crystal, case, method, remark, 0/-2 trap level above the Si0.5Ge0.5 valence band edge [eV], -1/-2 trap level above the Si0.5Ge0.5 valence band edge [eV]
interstitial O near the interface of SiO2 on Si0.5Ge0.5(001) strained to Si, "2.4 Å into the amorphous SiO2 from interface 1, bonded to 2 Si at charge 0, bonded to 2 Si at charge -2", r²SCAN, one site in one model; one charge is only metastable; includes a wider rearrangement of the stack; the defect moves or rebonds away from this site; not converged with the cell's size; its depth differs with its charge; the same calculation in HSE06 missed its lab check, -1.07, -1.64